First-principles data

V2MoMn in P4/mmm by DFT (r2SCAN) -> DOS within ~0.4 eV of E$_{F}$ 0.583 states/eV per atom
K$_{3}$Nb$_{2}$O$_{9}$Ti in P$\bar{3}$m1, no. 164, O$_{\mathrm{i}}^{×}$ defect, 30-atom host supercell by DFT (r2SCAN) -> DOS within ~0.4 eV of E$_{F}$ 0.000 states/eV per atom
Nb$_{3}$O$_{10}$Sr$_{4}$ in I4/mmm, no. 139, Ba$_{\mathrm{Sr}}$ defect (9-fold site), 1 of 8 replaced by hybrid DFT (HSE06) -> DOS within ~0.4 eV of E$_{F}$ 0.182 states/eV per atom
CGe$_{10}$Si in Cm, no. 8, V$_{\mathrm{Ge}}^{×}$ defect (site 4 of 10), 36-atom host supercell by hybrid DFT (HSE06) -> DOS within ~0.4 eV of E$_{F}$ 0.176 states/eV per atom
ordered Sn$_{0.2}$Ge$_{0.8}$ in Cm, no. 8, Al$_{\mathrm{Sn}}$ defect (site 1 of 2), 1 of 6 replaced by hybrid DFT (HSE06) -> DOS within ~0.4 eV of E$_{F}$ 0.129 states/eV per atom
AuNb$_{6}$Ni in Pm$\bar{3}$, no. 200 by DFT (r2SCAN) -> DOS within ~0.4 eV of E$_{F}$ 1.135 states/eV per atom
Mo$_{6}$Nb$_{5}$Ti in Immm, no. 71, V$_{\mathrm{Mo}}^{×}$ defect (next to 6 Nb and 2 Ti), 24-atom host supercell by DFT (PBEsol) -> DOS within ~0.4 eV of E$_{F}$ 0.924 states/eV per atom
Si$_{5}$Sn$_{2}$ in P1, no. 1, P$_{\mathrm{Si}}$ defect (site 7 of 10), 1 of 20 replaced by hybrid DFT (HSE06) -> DOS within ~0.4 eV of E$_{F}$ 0.159 states/eV per atom